Calculations on NaGaH4 (space group Cmcm, no. 63) with r²SCAN (remark: without LO-TO splitting) yield a top zone-centre optical mode of 1909 cm^-1. With r²SCAN, we obtain for LiLaP4O12 (space group C2/c, no. 15) a highest polar longitudinal optical phonon frequency of 1328 cm^-1. With r²SCAN, we obtain for Sc3Ge2 (space group P4/mbm) a superconducting Tc for a Coulomb pseudopotential of 0.10 of 2.4 K and a superconducting Tc for a Coulomb pseudopotential of 0.16 of 0.70 K. Calculations on Ti2Pt2InSb (space group I-42d, no. 122) with r²SCAN + spin-orbit coupling (remark: The undoped crystal's own electrons and holes change the coefficient by 10 μV/K or more up to 10¹⁸ per cm³ at 600 K and up to 10¹⁹ at 900 K, and the second set's often at heavier doping and lower temperature too. Those values hang on the gap, and on giving electrons and holes the same relaxation time) yield an intrinsic electron or hole concentration at 600 K of 1.2e+17 cm^-3 and an intrinsic electron or hole concentration at 900 K of 4.2e+18 cm^-3. Calculations on ε-Ti2N with r²SCAN yield a mean CLTE (1000 K) of 7.7 ×10⁻⁶ K⁻¹ and a mean CLTE (1300 K) of 7.9 ×10⁻⁶ K⁻¹. With r²SCAN, we obtain for ErBi2O4I (space group P4/mmm, no. 123) (at 600 K) a grain-interior phonon thermal conductivity parallel to a at 100 nm grain size of 3.0 W/m-K, a κL along b in a single 100 nm grain of 3.0 W/m-K and a single-grain lattice thermal conductivity κl (c axis, 100 nm grain) of 0.57 W/m-K. With r²SCAN+U, we obtain for tetragonal MgMn2O4 a first moment of the normalized magnesium partial phonon density of states of 338 cm^-1, a first moment of the normalized manganese partial phonon density of states of 280 cm^-1 and a first moment of the normalized oxygen partial phonon density of states of 448 cm^-1. Calculations on SrInAsO (space group P63mc, no. 186) with HSE06 + spin-orbit coupling yield a thermopower S (undoped, a direction, 900 K) of -412 μV K⁻¹ and a thermoelectric power of the undoped crystal parallel to the c axis at 900 K of -916 μV K⁻¹.